When Pb2Nb3Ti3 (R32) is calculated with PET-OMat-S (machine-learned potential), the arithmetic mean of the Voigt and Reuss shear moduli is 23.47 GPa, the VRH Young's modulus is 66.04 GPa, the elastic modulus C11 is 151.1 GPa, the elastic modulus C12 is 101.8 GPa, the elastic modulus C13 is 106.8 GPa and the elastic modulus C33 is 132.3 GPa. We ran MACE-MPA-0 (machine-learned potential) on D03 Mn3Ga (Fm-3m) (remark: not the ground state) and found that its arithmetic mean of the Voigt and Reuss shear moduli is 60.44 GPa, its VRH Young's modulus is 157.2 GPa, its ΔE (vs. P63/mmc phase) is 25.21 meV atom⁻¹ and its Poisson's ratio (Hill) is 0.301. When SrPdP (P63/mmc) is calculated with MACE-MPA-0 (machine-learned potential), the arithmetic mean of the Voigt and Reuss shear moduli is 30.63 GPa, the VRH Young's modulus is 80.83 GPa, the elastic modulus C11 is 136.7 GPa, the elastic modulus C12 is 75.86 GPa, the elastic modulus C13 is 42.54 GPa and the elastic modulus C33 is 97.59 GPa. We ran MACE-MPA-0 (machine-learned potential) on Bi3PdRh4La2 (P-4m2) and found that its arithmetic mean of the Voigt and Reuss shear moduli is 19.76 GPa, its VRH Young's modulus is 55.21 GPa, its elastic modulus C11 is 106.1 GPa, its elastic modulus C12 is 82.13 GPa, its elastic modulus C13 is 77.29 GPa and its elastic modulus C33 is 119.2 GPa. When AgMo4 (I4/m) is calculated with SevenNet-l3i5 (machine-learned potential), the arithmetic mean of the Voigt and Reuss shear moduli is 42.55 GPa, the VRH Young's modulus is 119.6 GPa, the elastic modulus C11 is 263.7 GPa, the elastic modulus C12 is 175.0 GPa, the elastic modulus C13 is 181.3 GPa and the elastic modulus C33 is 287.1 GPa. We ran MACE-MPA-0 (machine-learned potential) on AlBaO3 (Pm-3m) (using the BaInO3 cell parameters) and found that its arithmetic mean of the Voigt and Reuss shear moduli is 30.78 GPa, its VRH Young's modulus is 74.85 GPa, its elastic modulus C11 is 57.20 GPa, its elastic modulus C12 is 37.31 GPa, its elastic modulus C44 is 62.51 GPa and its Poisson's ratio (Hill) is 0.216. When Ni2Cu5Co (I4/mmm) is calculated with EAM (force field), the arithmetic mean of the Voigt and Reuss shear moduli is 65.32 GPa, the VRH Young's modulus is 167.7 GPa, the elastic modulus C11 is 178.8 GPa, the elastic modulus C12 is 106.9 GPa, the elastic modulus C13 is 104.7 GPa and the elastic modulus C33 is 174.0 GPa. We ran MACE-MPA-0 (machine-learned potential) on AgSn2Sb (P4/mmm) and found that its arithmetic mean of the Voigt and Reuss shear moduli is 11.75 GPa, its VRH Young's modulus is 32.47 GPa, its Poisson's ratio (Hill) is 0.382, its polycrystalline P-wave velocity is 2.936 km s⁻¹, its shear sound speed (polycrystalline) is 1.285 km s⁻¹ and its ΘD (elastic) is 143.6 K. We ran PET-OMat-S (machine-learned potential) on Ta8Nb (I4/mmm) and found that its arithmetic mean of the Voigt and Reuss shear moduli is 31.64 GPa, its VRH Young's modulus is 89.82 GPa, its elastic modulus C11 is 227.7 GPa, its elastic modulus C12 is 164.6 GPa, its elastic modulus C13 is 164.3 GPa and its elastic modulus C33 is 228.1 GPa. When Mg4N2Se (Cmcm) is calculated with PET-OMat-S (machine-learned potential), the arithmetic mean of the Voigt and Reuss shear moduli is 51.51 GPa, the VRH Young's modulus is 129.3 GPa, the Poisson's ratio (Hill) is 0.255, the polycrystalline P-wave velocity is 6.801 km s⁻¹, the shear sound speed (polycrystalline) is 3.901 km s⁻¹ and the ΘD (elastic) is 531.4 K. When CuFeCo10 (Cm) is calculated with PET-OMat-S (machine-learned potential), the arithmetic mean of the Voigt and Reuss shear moduli is 80.97 GPa, the VRH Young's modulus is 199.5 GPa, the Poisson's ratio (Hill) is 0.232, the polycrystalline P-wave velocity is 5.080 km s⁻¹, the shear sound speed (polycrystalline) is 3.002 km s⁻¹ and the ΘD (elastic) is 446.4 K. We ran MACE-MPA-0 (machine-learned potential) on Mo2RhCo (P4/mmm) and found that its arithmetic mean of the Voigt and Reuss shear moduli is 124.0 GPa, its VRH Young's modulus is 321.2 GPa, its elastic modulus C11 is 465.1 GPa, its elastic modulus C12 is 156.1 GPa, its elastic modulus C13 is 181.4 GPa and its elastic modulus C33 is 387.6 GPa. When Ni4Zr2HfAs4 (Pm) is calculated with SevenNet-l3i5 (machine-learned potential), the arithmetic mean of the Voigt and Reuss shear moduli is 42.97 GPa, the VRH Young's modulus is 116.0 GPa, the Poisson's ratio (Hill) is 0.350, the polycrystalline P-wave velocity is 4.747 km s⁻¹, the shear sound speed (polycrystalline) is 2.280 km s⁻¹ and the ΘD (elastic) is 300.7 K. We ran rigid-ion Morse (force field) on Mg2NiO3 (P-3m1) and found that its arithmetic mean of the Voigt and Reuss shear moduli is 105.6 GPa, its VRH Young's modulus is 264.1 GPa, its elastic modulus C11 is 319.0 GPa, its elastic modulus C12 is 106.3 GPa, its elastic modulus C13 is 103.6 GPa and its elastic modulus C33 is 321.4 GPa. When Co6WTa (I4mm) is calculated with SevenNet-0 (machine-learned potential), the arithmetic mean of the Voigt and Reuss shear moduli is 67.15 GPa, the VRH Young's modulus is 185.6 GPa, the elastic modulus C11 is 313.4 GPa, the elastic modulus C12 is 243.3 GPa, the elastic modulus C13 is 230.9 GPa and the elastic modulus C33 is 314.6 GPa. We ran PET-OMat-S (machine-learned potential) on In2AuCu11Sc2 (I4/mmm) and found that its arithmetic mean of the Voigt and Reuss shear moduli is 33.72 GPa, its VRH Young's modulus is 91.71 GPa, its elastic modulus C11 is 152.4 GPa, its elastic modulus C12 is 82.15 GPa, its elastic modulus C13 is 97.58 GPa and its elastic modulus C33 is 124.7 GPa.